DFT results

a-In-Zn-O (cation ratio In:Zn = 1:2), Zn atom (bonded to 5 O; 3.69 Å from the defect) at an O vacancy with one H 2.6 Å away (charge -1; as H on metal; the missing O was bonded to 2 In and 1 Zn; the metals nearest to the vacant site are Zn at 1.7 Å, In at 1.7 Å, In at 1.9 Å, In at 3.2 Å and Zn at 3.7 Å) / LAK on r2SCAN geometries (remark: such values missed their lab check; a learned potential made the glass; metals trap two of the electrons, and in HSE06 such forms are almost never as stable as charge +1; the sign means little, as η is near 1) / ⁶⁷Zn C_Q 25.0 MHz
amorphous indium gallium zinc oxide with an atomic ratio of In:Ga:Zn = 2:1:3, O atom (bonded to 1 In, 1 Ga and 2 Zn; to 1 In, 1 Ga and 1 Zn without the defect; 3.83 Å from the defect) at an O vacancy (charge +2; the missing O was bonded to 2 Ga and 1 Zn; nearest metals Ga at 1.4 Å, Zn at 2.2 Å, Ga at 2.5 Å, Zn at 2.7 Å and Zn at 2.8 Å) / LAK on r2SCAN geometries (remark: such values missed their lab check; a learned potential made the glass; includes a lasting rearrangement of the glass; the sign means little, as η is near 1) / ¹⁷O C_Q 2.96 MHz